Computed values

Within r²SCAN, a free-standing (0001) slab, 0.19 nm thick, of Pd2Si (dipalladium silicide) in P-62m, no. 189 (1 atomic layer, both faces Pd/Si-terminated and cut 1.75 Å above the next Pd/Si layer, 300 K, current along [1-100]) (remark: not checked against measurements) is found to have a ballistic conductance per width of 2.95 G₀/nm, a ballistic conductance per cross-sectional area of 1.18 ×10¹⁵ S/m², a ratio to the bulk's ballistic conductance per area of 3.35 and a ratio to the bulk's conductivity (at the same constant relaxation time) of 3.75.

Within r²SCAN, an In atom (neighbours O at 2.02, 2.14, 2.19, 2.26 and 2.29 Å; H at 1.94 Å; nearest metal In at 3.07 Å; 1.94 Å from the defect) at an O vacancy holding two H (charge +2; as one H on metal and a hydroxyl; the missing O was bonded to 3 In and 1 Zn; nearest metals In at 2.0 Å, Zn at 2.1 Å, In at 2.3 Å, In at 2.7 Å and Ga at 3.1 Å) in amorphous In-Ga-Zn oxide (In:Ga:Zn = 4:2:3) (remark: such values missed their lab check, which had only other elements; a learned potential made the glass; the sign means little, as η is near 1) is found to have a quadrupole coupling C_Q of ¹¹⁵In of 216 MHz and a field-gradient asymmetry η of 0.93.

A C atom (bonded to H, 2 C and Ru, and to W of the surface) of intact adsorbed RuCp2 on bare W(110) (coverage 0.88 per nm²) was studied in r²SCAN on r²SCAN+rVV10 geometries (remark: partly dissociated, with a bond stretched by over 18%), where its Bader charge of C (ground state) equals -0.35 e, its Bader charge of C (with the core hole, counting its charge) equals -1.23 e and its adsorbate's gain of Bader electrons with the core hole (which overstates the charge transfer) equals 0.82.

Within transition-state theory on r²SCAN+rVV10, the etch step F2(g) → F (on a further Ge) + F (on its neighbour Ge and a further Ge), with the surface's Ge-Ge parted (the first reaction of F2 near the Si-Ge back bond of (*Ge)2SiF2; once the site has reacted with 1 F2) on Si0.5Ge0.5(100)-(2×1), with one F on each dimer atom (at a site where one Ge atom starts bonded to Si at 2.37, Ge at 2.43, Ge at 2.44, Ge at 2.44 Å, 1.22 nm² cell) (remark: this method missed its lab check on barriers; another bond may react more easily; one random arrangement of the alloy) is found to have a log10 of the rate of crossing the barrier in s⁻¹ (from the gas at 1 Torr, per free site, 250 °C) of 4.8 and a log10 of the rate of crossing the barrier in s⁻¹ (from the gas at 1 Torr, per free site, 600 °C) of 4.4.

A defect pair of a substitutional aluminum impurity and a substitutional gallium impurity (Al_Si–Ga_Si) in Si (elemental silicon) (charge -1, spin 1/2, about C3v symmetry, nucleus: Si with 4 Si at 2.35 to 2.36 Å, 6.09 Å from the atom with the most spin, mean of 3 alike) was studied in HSE (remark: the isotropic part lacks core polarization), where its principal ²⁹Si hyperfine value (smallest in size) equals -11.3 MHz, its principal ²⁹Si hyperfine value (middle in size) equals -11.7 MHz and its principal ²⁹Si hyperfine value (largest in size) equals -21.5 MHz.

A carbon-on-oxygen substitution (C_O) in alpha-aluminum(III) oxide (charge 0, C2 symmetry) was studied in RPBE at r²SCAN's lattice, where its mean distance from C to 2 Al neighbours (for the defect's C) equals 1.924 Å.

The reaction O-H* + SiH3Me → O-SiH2Me* + H2 (SiH3Me = methylsilane) on amorphous HfO2 with 6.7 OH per nm² (1.19 nm² cell, gas at 10 Pa) was studied in transition-state theory on r²SCAN+rVV10 (remark: this method missed its lab check on sticking probabilities; one patch of a glass that a learned potential made; other bonds change too), where its Arrhenius activation energy of the reaction from the adsorbed state (250 °C) equals 0.53 eV, its log10 of the prefactor of the reaction from the adsorbed state in s⁻¹ (250 °C) equals 11.0, its log10 of the rate constant of the reaction from the adsorbed state in s⁻¹ (250 °C) equals 5.9, its log10 of the reverse rate constant in s⁻¹ (250 °C) equals 2.0 and its log10 of the reaction probability per collision (250 °C) equals -5.0.

Within rev-vdW-DF2, atomic H adsorbed on Ru(0001) precovered with 5.0 H per nm² (1.59 nm² cell) (remark: this method missed its lab check on clean surfaces) is found to have a formation energy (against H2(g)) of -0.58 eV.

Within r²SCAN, a free-standing (110) slab, 0.68 nm thick, of WSi2 (tungsten silicide) in I4/mmm, no. 139 (3 atomic layers, with 5.6 N atoms/nm² adsorbed in an ordered layer on the top face) is found to have a height of N above the film's highest atom of 1.06 Å, a shortest distance from adsorbed N to Si of 1.84 Å and a shortest distance from adsorbed N to W of 2.00 Å.

Within DD-PBE0, N on O's site in amorphous InGaZnO4 (at an O site originally bonded to Ga at 1.88 Å, Zn at 2.06 Å, Ga at 2.15 Å, In at 2.18 Å, Fermi level at the conduction band minimum, against ½N2 and ½O2) (remark: a learned potential made the glass; not checked against measurements, and a related check on crystals missed; a single hole may be bound too weakly; one site in one model; may include the glass's own relaxation) is found to have a formation energy (charge 0) of 4.58 eV.

Within r²SCAN+rVV10//rev-vdW-DF2, an adlayer of Me-amd on Si-terminated CoSi2(111) (1.12 nm² cell, Me-amd: N,N'-dimethylacetamidinate) (remark: not checked against measurements) is found to have a mean formation energy per adsorbate (0.9 per nm², against CH4(g), NH3(g) and H2(g)) of 3.33 eV, a mean formation energy per adsorbate (1.8 per nm², against CH4(g), NH3(g) and H2(g)) of 3.50 eV, a mean formation energy per adsorbate (2.7 per nm², against CH4(g), NH3(g) and H2(g)) of 3.66 eV and a mean formation energy per adsorbate (3.6 per nm², against CH4(g), NH3(g) and H2(g)) of 4.02 eV.

Within HSE, a defect pair of a nitrogen-on-oxygen substitution and the oxygen vacancy (N_O–V_O) in β-gallium sesquioxide (charge +2, spin 1/2, on the O site with 4 Ga at a mean 2.01 Å and the O site with 3 Ga at a mean 1.87 Å, about C1 symmetry, nucleus: Ga with 3 O at 1.84 to 1.87 Å and 1 N at 1.89 Å, 1.89 Å from the atom with the most spin) (remark: the isotropic part lacks core polarization) is found to have an isotropic ⁶⁹Ga hyperfine coupling a of -121 MHz and an axial ⁶⁹Ga hyperfine coupling b (A∥ = a + 2b) of 3.01 MHz.

Within transition-state theory on optB88-vdW//r²SCAN+rVV10, the reaction [C5H13O2Si]* + Hf(NMe2)4 → NMe2* + [C5H13O2Si]Hf(NMe2)3* (Hf(NMe2)4 = tetrakis(dimethylamido)hafnium) at a full inhibitor layer of trimethoxy(propyl)silane (bound by Si(nPr)(OMe)3 → SiC5H13O2* + CH2O* + ½ H2; 2.0 per nm²) on clean (110) facet of Mo (1.54 nm² cell, gas at 10 Pa) (remark: not checked against measurements; an unconfirmed saddle; with estimated vibrations) is found to have a log10 of the rate constant of the reaction from the adsorbed state in s⁻¹ (250 °C) of -13.8.

The A-type step on the (111) surface of Cu (copper) in Fm-3m, no. 225 (unreconstructed, one layer high, from the vicinal (112) surface with terraces 5.8 Å wide) was studied in GGA-PBEsol (remark: the same calculation in r2SCAN+rVV10 missed its lab check), where its step formation energy per period equals 313 meV and its step formation energy per length equals 123.9 meV/Å.

Within PBEsol + Boltzmann transport, Ta3Be2 in P4/mbm (remark: the same calculation in r2SCAN missed its lab check; the phonons aren't converged; the mean free path is too short for Boltzmann transport to be reliable) is found to have a phonon-limited resistivity at 295 K (along a) of 40.4 μΩ cm, a phonon-limited resistivity at 295 K (along c) of 23.0 μΩ cm and a phonon-limited resistivity at 295 K (averaged over directions) of 32.3 μΩ cm.

Within r²SCAN, substitutional N on the O site in amorphous In-Ga-O (In:Ga = 1:5) (charge +1, as N bonded to an O, with O bonded to In at 2.10 Å, and N bonded to Ga at 1.85 Å, Ga at 1.95 Å) (remark: a learned potential made the glass) is found to have a O-N bond length of 1.497 Å, a highest harmonic wavenumber of the defect's atoms, with the host held of 831 cm-1, a Bader charge of that O of -0.84 e and a Bader charge of that N of -0.92 e.